Simulation summary

Ni1 O4 V1 [P2/c, monoclinic] (at 6 GPa) was studied in HSE06, where its maximum spin magnetic moment on a single atom equals 0.905 Bohr magnetons. Al4 Co1 Cu2 Ta1 [P4/mmm, tetragonal] was studied in LDA (remark: doubtful), where its maximum spin magnetic moment on a single atom equals 0.000 Bohr magnetons. B1 Ba1 Ca1 O6 Ru1 [F-43m, cubic] was studied in r2SCAN+SOC (remark: not the ground state), where its maximum spin magnetic moment on a single atom equals 1.811 Bohr magnetons and its maximum magnitude of the site-projected orbital moment equals 0.028 Bohr magnetons. Cs1 Se2 Ti1 [C2/c, monoclinic] (-3% biaxial strain in the (100) plane, other dimensions held) was studied in WC, where its maximum spin magnetic moment on a single atom equals 1.033 Bohr magnetons.